| crystal | system | functional | remark | standard deviation of the formation energy over sites, charge state 0 [eV] |
|---|---|---|---|---|
| single N-for-O substitution in amorphous-phase InGaZnO4 | Fermi level at the conduction band minimum, against ½N2 and ½O2 | DFT-r2SCAN | a learned potential made the glass; not checked against measurements, and a related check on crystals missed; a single hole may be bound too weakly | 0.21 |